DFT results

Boltzmann equation in r²SCAN+rVV10 predicts that InGeSe (R-3m) has a wave-like tunneling fraction of the lattice thermal conductivity at room temperature from the Boltzmann transport equation with r2SCAN of 0.37 %, a lowest principal lattice thermal conductivity at room temperature from the phonon Boltzmann equation with r2SCAN force constants of 1.93 W/(m K), a mean relative spectral width of the phonon modes at room temperature from Boltzmann transport theory at the r²SCAN level of 0.59 % and an average κ_lat (r2SCAN+vdW, 300 K) of 11.5 W/(m K).
vdW-DF-cx predicts that AsTe2Se6 (C2/m) has a magnetic moment of 0.00 Bohr magnetons per atom.